DFT results

* paired Mg_Al and O_N substituents at the 180° DW on (10-10) in wz-AlN, the zigzag inversion boundary IDB*, charge 0, defect at (0.333, 0.667, 0) and (0.333, 0.667, -0.5) of the non-polar parent's cell, one defect per 93 Å² of wall: LDA on r²SCAN+rVV10 geometries (remark: not checked against measurements) binding energy of the defect to the domain wall, positive for attraction -0.026 eV, absolute energy difference between the two domains 0.487 eV
* Cr3Si (trichromium silicide) (Pm-3n, no. 223), randomly distributed substitutional Cr on Si sites, 6.2 per 100 lattice sites, or 25% of the Si sites, atoms at rest, averaged over directions: PBEsol + Kubo-Greenwood (remark: not checked against measurements) residual electrical resistivity 75.9 uOhm cm, residual resistivity per unit defect concentration 12 μΩ cm per % of sites
* clean Cu(111), reaction [C4H9O3P]H* + Hf(NEtMe)4 → [C4H9O3P]Hf(NEtMe)3* + HNEtMe (Hf(NEtMe)4 = tetrakis(ethylmethylamido)hafnium) at a full inhibitor layer of butylphosphonic acid (bound by BuPO3H2 → PC4H10O3* + ½ H2; 5.4 per nm²), less one molecule per cell,, 1.48 nm² cell, gas at 10 Pa: transition-state theory on rev-vdW-DF2//r²SCAN+rVV10 (remark: not checked against measurements; a chelated product may be lower; a product has no bond to the surface, and might desorb; an unconfirmed saddle; the reference layer relaxed to a lower form; with estimated vibrations) log10(k_−1/s⁻¹) for the reverse step at 250 °C 0.1
* gas-phase ion-pair formation e⁻ + AsH2(OSiMe3) → AsH2⁻ + OSiMe3⁺ (rearranged) + e⁻: r²SCAN-D4//ωB97X-D3(BJ) (remark: not checked against measurements) 0 K thermochemical limit for the reaction 8.18 eV
* hydroxylated anatase TiO2(001) surface (4.7 terminal OH/nm²), N atom (in C8H25HfN4; bonded to 2 C and Hf, and to Ti of the surface) of reacted Hf(NMe2)4 (turned into C8H25HfN4 (with H from the slab, on O and Ti)), coverage 0.78 per nm²: HSE06 ΔSCF on r²SCAN+rVV10 geometries (remark: not checked against measurements; the real surface's full reconstruction is left out; other products may be lower) N 1s XPS chemical shift vs. N bonded to 2 C and one Hf in gaseous tetrakis(dimethylamido)hafnium 0.30 eV
* splitting of surface-bound Al(CH3CH(CH2)CH3)2(Me-amd) into the adsorbates Al(CH3CH(CH2)CH3)2 and Me-amd on Al3Sc(111) terminated by a mixed Al–Sc layer, Me-amd: N,N'-dimethylacetamidinate: harmonic transition-state theory on rev-vdW-DF2 (remark: this method missed its lab check on barriers) log10 k_fwd (s⁻¹) at 200 °C 10.5, log10 k_fwd (s⁻¹) at 300 °C 10.9, log10 k_fwd (s⁻¹) at 400 °C 11.1, common logarithm of the rate constant of the back reaction in s⁻¹ per site, at 300 °C and unit coverages 6.3, log10 of the reaction probability per gas-surface collision at 300 °C 0.0
* the aqueous cleavage of the Al-Sb bond of Al(OH)2(H2O)-SbH2 (a cluster model of AlSb) by OH⁻, 3 further explicit waters, etchant at 1 mol/L, hydrolysis: ωB97M-V/SMD//B3LYP-D4 (remark: this method missed its lab check; the metal has fewer neighbors than in many solids, so may react far more easily than its film; the metal may hold too few waters; ωB97M-V's barriers on metals are below measured ones) Gibbs free energy barrier at 25 °C (largest rise from the reactants or any preceding minimum) 10.7 kJ/mol, base-10 logarithm of the per-bond Eyring rate in s⁻¹ at 25 °C and an etchant concentration of 1 mol L⁻¹ 10.9
* hydroxylated α-cristobalite SiO2(101) (4.9 OH/nm², single silanols), etch step (*O)3Si(OCH3) + HCl(g) → (*O)2SiCl(OCH3) + *OH (HCl breaking the Si-O back bond), 1.63 nm² cell: rev-vdW-DF2//r²SCAN+rVV10 (remark: r2SCAN+rVV10 missed its lab check on barriers) barrier height ΔE‡ above the adsorbed pre-reaction complex 1.55 eV, transition-state energy minus the sum of the isolated reactant energies 1.10 eV, E_a (reverse) 0.23 eV